Within DD-r2SCAN, As on Si's site next to Cl on C's site in 4H-SiC (P63mc) (on the hexagonal site of Si and the quasi-cubic site of C, net spin 1 μB at charge +3 and 0 μB at charge +2) (remark: the pair isn't bound at some charges; such values missed their lab check) is found to have a photon energy of vertical emission on electron capture at charge +3, if radiative of 1.92 eV, a vertical optical ionization energy, electron to the conduction band, initial charge state +2 of 3.03 eV, a vertical transition energy for radiative hole capture, initial charge state +2 of 0.47 eV and a vertical photoionisation energy for hole release from charge state +3 of 1.58 eV.

B on Ga's site next to Li on Ga's site in wurtzite GaN (P63mc) (net spin 1 μB at charge -1 and 0 μB at charge -2) was studied in DD-r2SCAN (remark: such values missed their lab check), where its photon energy of vertical emission on electron capture at charge -1, if radiative equals 1.12 eV, its vertical optical ionization energy, electron to the conduction band, initial charge state -2 equals 2.79 eV, its vertical transition energy for radiative hole capture, initial charge state -2 equals 0.90 eV and its vertical photoionisation energy for hole release from charge state -1 equals 2.57 eV.